trigonal LaCeO3 (P3m1, trigonal), +2.4% equibiaxial strain in (0001) by PBE0 → maximum spin magnetic moment on a single atom 0.962 μ_B
SnPtS4 (P2/m), -2% biaxial strain in the (001) plane by GW (G0W0 from PBE) → calculated band gap 1.37 eV